Task: estimate the DFT-PBEsol result for Ca replacing Sr (10-fold site) in Sr4As2O in I4/mmm, no. 139 (1/20 substitution).
Answer: a 4.794 Å, lattice constant c 16.19 Å, average distance from the impurity site to the 2 nearest atoms 2.698 Å and per-atom volume change ΔV/V0 -0.502 %

Task: estimate the DFT-PBEsol result for Ga3PAs2 in P3m1, no. 156.
Answer: a 3.950 Å and lattice constant c 9.678 Å

Q: What does DFT-PBEsol give for an isolated sheet of GeSb2SeTe3?
A: The a is 4.139 Å, the b is 7.171 Å, the average nearest-neighbor distance is 2.893 Å, the geometric thickness (center to center of the outermost atoms) is 10.64 Å and the average nearest-neighbor distance around Se (CN = 6) is 2.944 Å.

Q: What does DFT-PBEsol give for an isolated sheet of GaTe?
A: The a is 4.053 Å and the geometric thickness (center to center of the outermost atoms) is 4.988 Å.

Task: estimate the DFT-PBEsol result for Fe3PdPt3Ni5 in Pmmm.
Answer: a 3.688 Å, b 3.702 Å and lattice constant c 10.83 Å

Task: estimate the DFT-r2SCAN result for Nb4VSe8 in P6_3/mmc, no. 194.
Answer: a 6.974 Å and lattice constant c 12.82 Å
When Nb4VSe8 (P63/mmc) is measured, c = 12.66 Å (Co1/4NbSe2 type, powder).

Task: estimate the DFT-PBEsol result for Sn replacing Ti in TiN (1/16 substitution).
Answer: a 4.239 Å, average distance from the impurity site to the 6 nearest atoms 2.144 Å and per-atom volume change ΔV/V0 2.372 %

Q: What does DFT-PBEsol give for Si4C3Ge in Pm, no. 6?
A: The a is 5.406 Å, the b is 3.177 Å and the lattice constant c is 5.799 Å.